formula, space group, case, functional, result
CaTeF6, P1, "gap: HSE06, wavelength: 589, thickness: 500", r2SCAN+rVV10, calculated Kane energy of the transition across the least direct gap 1.14 eV
CaCuBO3, P21/m, -, r2SCAN+rVV10, calculated Kane energy of the transition across the least direct gap 0.01 eV
GaAlSiO4, Pna21, -, r2SCAN meta-GGA, calculated Kane energy of the transition across the least direct gap 1.34 eV
silver tin fluoride (AgSnF7), Cm, -, r2SCAN meta-GGA, calculated Kane energy of the transition across the least direct gap 0.00 eV
ordered Cs1.5Rb0.5O, R-3m, -, r2SCAN+rVV10, calculated Kane energy of the transition across the least direct gap 0.11 eV; calculated height of the onset of absorption above the band gap 0.64 eV
ordered Cd0.5Zn0.5Se, P3m1, -, r2SCAN+rVV10, calculated Kane energy of the transition across the least direct gap 4.47 eV; calculated height of the onset of absorption above the band gap 0.17 eV
scheelite-type thorium germanate, -, -, r2SCAN meta-GGA, calculated Kane energy of the transition across the least direct gap 1.42 eV
RaTeI, Pnma, -, r2SCAN+rVV10, calculated Kane energy of the transition across the least direct gap 5.66 eV
Sr2SbBr, R-3m, -, r2SCAN meta-GGA, calculated Kane energy of the transition across the least direct gap 1.62 eV; calculated height of the onset of absorption above the band gap 0.14 eV
γ-germanium(IV) nitride, Fd-3m, -, r2SCAN meta-GGA, calculated Kane energy of the transition across the least direct gap 0.00 eV
lithium aluminum tin antimonide (LiAlSn2Sb4), I-4, -, r2SCAN+rVV10, calculated Kane energy of the transition across the least direct gap 3.81 eV